DFT results

Task: estimate the DFT-r2SCAN result for monoclinic CaMg4Pt2Sr (Pm, no. 6).
Answer: a-axis length 4.297 Å, b lattice parameter 8.112 Å, c-axis length 5.866 Å, density 5.368 g/cc, mean nearest-neighbour distance 2.826 Å and mean interatomic distance between calcium and its 13 nearest neighbouring atoms 3.424 Å

Task: estimate the DFT-HSE06 result for neutral Te on the Cd site (Te_Cd) (site 7 of 7) in trigonal Cd7Se5Te3Zn (P3m1, no. 156) (48-atom cell).
Answer: computed maximum bandgap in the neighbourhood of the Fermi energy 1.013 eV and computed energy of the lowest unoccupied state relative to the highest occupied state 1.013 eV

Task: estimate the DFT-HSE06 result for a (100) slab of monoclinic HOSeY (P21/m, no. 11) (20.6 Å film).
Answer: computed band gap E_g 3.11 eV

Task: estimate the PBEsol+SOC result for a C-for-O substitution (C_O) (site 2 of 4) in monoclinic CaGa4O7 (C2/c, no. 15) (7.14% C).
Answer: net spin magnetisation per cell 2 μB, maximum local spin moment 0.805 μB and magnitude of the largest atomic orbital magnetic moment 0.002 μB

Q: What does DFT-HSE06 give for CoAuCu4Sn6 (P-3m1) (remark: doubtful: it includes the strain energy of another functional's geometry)?
A: The heat of formation is 0.02 eV/atom.

Task: estimate the DFT-PBEsol result for a neutral Zr vacancy in Sc4ZrN4 (I4/m) (36-atom cell, from the pure elements).
Answer: energy of formation 3.72 eV

Task: estimate the LAK result for cubic KLi7O4 (P-43m, no. 215) (remark: doubtful: it includes the strain energy of another functional's geometry).
Answer: heat of formation -1.71 eV/atom

Task: estimate the DFT-HSE06 result for tetragonal Al2AuCaPt (P4/nmm, no. 129).
Answer: computed band gap E_g 0.00 eV

Task: estimate the HISS result for the (100) surface of NbNi2Al5 (I4/mmm) (9.8 Å film).
Answer: computed band gap E_g 0.00 eV

Q: What does DFT (LDA) give for the (110) surface of Cu2STe (I-42d) (7.7 Å film)?
A: The computed band gap E_g is 0.00 eV.

Q: What does DFT-r2SCAN give for a neutral W self-interstitial (W_i) in monoclinic N3W2 (Cm, no. 8) (30-atom cell, W-rich) (remark: doubtful)?
A: The energy of formation is 2.05 eV.

Task: estimate the DFT-r2SCAN result for a (100) slab of monoclinic SeTi2 (C2/m, no. 12) (20.6 Å film).
Answer: surface energy σ 1.01 J/m2

Q: What does vdW-DF-cx give for a thin film exposing the (010) face of Ag6La5Sr (about 8 Å thick ({110} on the underlying cubic axes))?
A: The work function is 2.47 eV.

Q: What does HISS give for a neutral Zr vacancy (3-fold site) in Zr4GaC3 (P63/mmc) (48-atom cell)?
A: The electronic density of states near the Fermi level (within about 0.4 eV) is 0.182 states/eV per atom.

Q: What does r²SCAN+D3(BJ)-ATM+SOC give for a Ta-for-Ga substitution (Ta_Ga) in rock-salt GaN (Fm-3m, no. 225) (1 in 27)?
A: The substitutional energy is 0.06 eV.

Task: estimate the MACE-MPA-0 (machine-learned potential) result for a neutral vacancy on the S sublattice (V_S) in tetragonal CaO4S (I41/a, no. 88) (24-atom cell, from the pure elements).
Answer: energy of formation 8.87 eV

Task: estimate the DFT-HSE06 result for Re substituting for In in In2S3 (R-3c) (1 in 12) (remark: doubtful).
Answer: computed maximum bandgap in the neighbourhood of the Fermi energy 0.614 eV
In the lab, undoped In2S3 (β, I41/amd) shows a band gap of 2.1 eV (indirect).

Task: estimate the PET-OMat-S (machine-learned potential) result for a (101) slab of tetragonal Ge2MgSc2 (P4/mbm, no. 127) (12.0 Å film).
Answer: surface energy σ 1.40 J/m2

Task: estimate the DFT-r2SCAN result for orthorhombic AuCo3Cu4Ru (Imm2, no. 44) (remark: doubtful: the cell and its end members may not have kept one structure).
Answer: formation energy referenced to the I4/mmm phases of RuCu4Au4 and RuCo4Cu4 22.19 meV atom⁻¹

Task: estimate the DFT-r2SCAN result for a neutral vacancy on the Rh sublattice (v_Rh) in cubic CuRhV6 (Pm-3, no. 200) (32-atom cell).
Answer: average nearest-neighbor outward relaxation at the defect site -0.046 Å and maximum atomic displacement in the host lattice 0.051 Å

Q: What does rev-vdW-DF2 give for a neutral vacancy on the Ca sublattice (V_Ca) in cubic CaF6Tc (Fm-3m, no. 225) (32-atom cell, from the pure elements) (remark: doubtful: it includes the strain energy of another functional's geometry)?
A: The energy of formation is 7.53 eV.

Q: What does rev-vdW-DF2 give for orthorhombic Al2GaRhSc3Sn2 (Amm2, no. 38) (remark: doubtful: it includes the strain energy of another functional's geometry)?
A: The heat of formation is -0.66 eV/atom.

Q: What does DFT-PBEsol give for a neutral As vacancy in Cs2AsTe3 (P21/c) (24-atom cell)?
A: The net spin magnetisation per cell is 1 μB and the maximum local spin moment is 0.155 μB.

Q: What does DFT-PBEsol give for monoclinic Al3As2P (C2, no. 5)?
A: The v_L (polycrystal) is 6.341 km/s, the polycrystalline transverse sound velocity is 3.553 km/s and the Θ_D (elastic) is 420.1 K.